Calculated properties

r2SCAN+rVV10 predicts that Cd2KCsSPo2 (Cm) (+3.6% (001) biaxial strain, out-of-plane dimension fixed) has a strain energy of 12.64 meV per atom and an average in-plane stress (tensile positive) of 1.414 GPa.
PET-OMat-S (machine-learned potential) gives MgCa2PAs (Cmc2_1) (+1.6% biaxial strain parallel to (010)) a mean atomic volume of 25.3 Å3/atom.